Computed values

| compound | case | method | remark | result |
|---|---|---|---|---|
| C-type lanthana | H_{O} | hybrid DFT (HSE06) | this charge state isn't settled | minimum H–La interatomic distance in charge state +1 2.53 Å; distance of the H atom from the lattice site, charge +1 0.05 Å; minimum H–La interatomic distance in charge state 0 2.43 Å; distance of the H atom from the lattice site, charge 0 0.14 Å; minimum H–La interatomic distance in charge state -1 2.44 Å; distance of the H atom from the lattice site, charge -1 0.22 Å |
| tetragonal P42/nmc ZrO2 (100) film sandwiched between Rh(110) electrodes under short-circuit conditions | film of 8 cation layers held to the polar phase's cell, pseudocubic indexing, 4-fold axis in-plane and aligned with the polar phase's long axis, face-centred cubic Rh in-plane strained to the film, abrupt, single domain | LDA on r²SCAN+rVV10 geometries | the same calculation in HSE06 missed its lab check | n-type Schottky barrier height ΦBn (mean of the two interfaces) 1.46 eV; ΦBp (mean of top and bottom interfaces) 2.53 eV |